First-principles data

With HISS, we obtain for L12-ordered AuNi$_{3}$ (on the lattice of AuCu3) a net moment of 0.64 μB per atom. In experiments on unstrained Ni0.75Au0.25 (alloy, Fm-3m), the saturation moment per atom is 0.32 μB (quenched solid solution, from saturation magnetisation extrapolated to 0 K).

With WC, we obtain for tetragonal TaCo$_{2}$Ni [P4/mmm, tetragonal] a net moment of 0.19 μB per atom.

Calculations on Cu2NdGe2 [I4/mmm, #139] with r2SCAN yield a net moment of 0.64 μB per atom.

With HSE06, we obtain for CoAl2Cu [P4/mmm] a net moment of 0.26 μB per atom.